At the r2SCAN+rVV10 level, an α-In2Se3-type monolayer of AlInSeTe2 with Te-Al-Se-In-Te stacking from the bottom (polar form with its fourfold metal at the bottom, uniform polarization reversal at fixed lattice, starting from fourfold metal below and sixfold above, s = path length over all atoms) (remark: not checked against measurements) shows a change in electrostatic potential from the vacuum below to the vacuum above at s = 2.42 Å along the path of -0.04 V, a change in electrostatic potential from the vacuum below to the vacuum above at s = 2.78 Å along the path of 0.21 V, a change in electrostatic potential from the vacuum below to the vacuum above at s = 3.13 Å along the path of 0.52 V, a change in electrostatic potential from the vacuum below to the vacuum above at s = 3.42 Å along the path of 0.83 V, a change in electrostatic potential from the vacuum below to the vacuum above at s = 3.88 Å along the path of 1.16 V and a change in electrostatic potential from the vacuum below to the vacuum above at s = 4.24 Å along the path of 1.29 V.